First-principles data

## amorphous oxide with a metal composition of In:Ga:Zn = 1:3:6, O atom (bonded to 1 Ga and 2 Zn; 3.00 Å from the defect) at an O vacancy (charge 0; the missing O was bonded to 2 Ga and 2 Zn; nearest metals Ga at 1.4 Å, Ga at 1.6 Å, Zn at 2.1 Å, Zn at 2.5 Å and Zn at 3.3 Å)
DFT-r2SCAN results
remark: not checked against measurements; a learned potential made the glass; with the core hole its sign may differ
initial-state O 1s core-level shift (CLS) from the mean O binding energy in the defect-free film: -0.21 eV
initial-state ΔBE(O 1s) vs. the same atom without the defect: -0.28 eV

## clean W(110), C atom (in C4H10Ga; bonded to 3 H and C; C-C 1.53 Å) of reacted GaEt3 (split into C4H10Ga (on W) and C2H5 (on W)), surface concentration Γ = 0.88 nm⁻²
r2SCAN ΔSCF on r2SCAN+rVV10 geometries results
remark: not checked against measurements; other products may be lower
initial-state part of the C 1s shift (relative to C bonded to 3 H and C in gaseous GaEt3, after adding the adsorbate-free surface's work function): 0.99 eV

## fcc Rh Σ5 (001) twist grain boundary containing C, areal solute density 1/0.72 nm⁻²
DFT-PBEsol results
remark: only its sign in r2SCAN was checked against measurements
Rice-Wang change in work of separation per solute atom, solute at its most stable site on either fracture surface (negative if embrittling): -0.97 eV

## bare Ag(111), etch step HCl(g) → Cl (on 3 Ag) + H (on 3 Ag) (HCl breaking its H-Cl bond), 1.15 nm² cell
RPBE//r2SCAN+rVV10 results
remark: not checked against measurements
ΔE_ads before reaction (negative if bound): 0.09 eV
energy of the product relative to the separated reactants: 0.00 eV

## Mo(CO)3* → Mo(CO)2* + CO* on Mo(110)
harmonic transition-state theory on optB88-vdW//rev-vdW-DF2 results
remark: the same calculation in rev-vdW-DF2 missed its lab check on barriers
log10 of the rate constant of the forward reaction in s⁻¹ at 200 °C: 9.2
log10 of the rate constant of the forward reaction in s⁻¹ at 300 °C: 9.9
log10 of the rate constant of the forward reaction in s⁻¹ at 400 °C: 10.4
log10 of the reverse rate constant in s⁻¹ at 300 °C, per site at unit coverages: 12.4

## beta-Si3N4, P_Si-H_i associate, defect charge of -2
DFT-r2SCAN results
remark: such values missed their lab check
initial-state N 1s BE shift vs. pristine bulk (one atom, 3.4 Å from defect center): -0.90 eV
initial-state N 1s BE shift vs. pristine bulk (one atom, 3.7 Å from defect center): -1.00 eV
initial-state N 1s BE shift vs. pristine bulk (one atom, 4.0 Å from defect center): -1.14 eV

## Ca5Au3 in I4/mcm, r2SCAN structure
PBEsol + Boltzmann transport with a constant mean free path results
remark: the same calculation in r2SCAN missed its lab check; a component's sign depends on the scattering that is assumed
ordinary Hall coefficient R_0 at 295 K in a weak field parallel to a (negative for electron-like carriers): -10.5 ×10⁻¹⁰ m³/C
R_H (ordinary, B → 0, B ∥ c, T = 295 K, negative if electron-like): 1.58 ×10⁻¹⁰ m³/C
ordinary ⟨R_H⟩ (295 K, B → 0, orientation average): -6.49 ×10⁻¹⁰ m³/C

## dimerized Si(100)-(2×1) slab bearing one OH per dimer along one side of the row and one H per dimer along the other, reaction Si-H* + SiMe3(NMe2) → Si-SiMe3* + HNMe2 (SiMe3(NMe2) = (dimethylamino)trimethylsilane), 1.18 nm² slab cell, gas phase at 10 Pa
transition-state theory on r2SCAN+rVV10 results
remark: this method missed its lab check on sticking probabilities; with estimated vibrations
log10 of the site-normalized net reaction rate in s⁻¹ at 150 °C, with competing channels neglected: -12.2
log10 of the site-normalized net reaction rate in s⁻¹ at 250 °C, with competing channels neglected: -10.4
log10 of the site-normalized net reaction rate in s⁻¹ at 350 °C, with competing channels neglected: -9.1
log10 of the site-normalized net reaction rate in s⁻¹ at 450 °C, with competing channels neglected: -8.1

## ScBr3 in R-3
rev-vdW-DF2 results
remark: not checked against measurements; has imaginary modes
enthalpy of formation at 298 K from solid Sc and Br2 gas at 1 bar (harmonic approximation): -1.983 eV atom⁻¹

## HfCl4 adsorbed on the Ir(111)(2×2)-O surface with O in fcc hollows at 1/4 ML, 0.98 intact molecules per nm²
r2SCAN+rVV10 results
remark: not checked against measurements
ΔE_ads (negative means binding): -2.52 eV

## adsorbed Si2H6 + adsorbed F → adsorbed SiH3SiH2 + adsorbed HF on Si-terminated NbSi2(10-12)
optB88-vdW//rev-vdW-DF2 results
remark: the same calculation in rev-vdW-DF2 missed its lab check
activation energy relative to the separately adsorbed reactants: 1.59 eV

## Mn replacing Cu at the (101)[010] STGB in θ-CuAl2, areal solute density 1/0.92 nm⁻²
DFT-r2SCAN results
remark: not checked against measurements; a lower structure of the clean boundary exists
min E_seg vs. substitutional solute in bulk CuAl2 (E_seg < 0: segregation favored): -0.03 eV

## O vacancy with added H near the amorphous HfO2/amorphous In2O3 interface, at a depth of 1.0 Å in amorphous HfO2 from interface 1
DFT-HSE06 results
remark: one site in one model
integrated spin density in charge state +1: 0.00 μB
nearest-neighbour distance of the H atom (H–In), q = +1: 2.007 Å
atomic charge of H in the intrinsic atomic orbital basis, charge state +1: -0.28 e

## C2H2 adsorbed on bare CoSi2(111), ending in a Si-Co-Si trilayer, coverage 0.91 per nm², intact
rev-vdW-DF2 results
shortest interfacial C-Si bond, adsorbate C to substrate Si: 1.88 Å

## CH3CH2CH adsorbed on Ni(111)
rev-vdW-DF2 results
nearest-neighbour C_ads–Ni_surf distance: 1.91 Å
nearest-neighbour H_ads–Ni_surf distance: 1.65 Å
longest C–H bond in the adsorbed species: 1.20 Å
longest carbon-carbon bond length in the adsorbate: 1.53 Å

## polar orthorhombic (Pca21) ZrO2 with Mg on 3.12% of the cation sites and Mo on 3.12% of the cation sites, stress-free, one quasi-random Zr30MgMoO64 cell, single domain, axis 1 the long one and 3 along the polarization as counted from fluorite
r2SCAN+rVV10 results
remark: not checked against measurements
elastic stiffness C11: 335 GPa
elastic stiffness C22: 369 GPa
elastic stiffness C33: 362 GPa
elastic stiffness C23: 117 GPa
elastic stiffness C13: 93 GPa
elastic stiffness C12: 125 GPa